Al<sub>6</sub>Te<sub>2</sub>Se<sub>3</sub>S (P3m1), -2% biaxial strain in the (0001) plane by TM -> hole mass (harmonic mean over directions) 0.321 m_e
C<sub>8</sub>H<sub>18</sub>N<sub>2</sub>O<sub>4</sub> (C2/m) by DFT (LDA) -> calculated smallest direct gap 4.911 eV
RuNaRbF<sub>6</sub> (P312) by DFT (LDA) -> volume 16.9 Å³/atom
GeH3BCl5PPb (P21/m), at 1 GPa by rVV10 -> electron effective mass 1.05 m_e
Cu<sub>3</sub>Pd<sub>4</sub>Pt (Pmmm) by EAM (force field) -> volume 13.7 Å³/atom
Fe<sub>7</sub>Co (Fm-3m) by PET-OMat-S (machine-learned potential) -> lowest optical phonon at the zone centre (negative if imaginary) 122.2 cm⁻¹
YCaPTe (R3m) by AM05+U (remark: doubtful: the gap is so narrow that the bands may be inverted) -> electron effective mass 0.30 m_e
Si8H19AlCl2N2 (P21) by rev-vdW-DF2 (remark: doubtful: it includes the strain energy of another functional's geometry) -> formation energy -0.22 eV/atom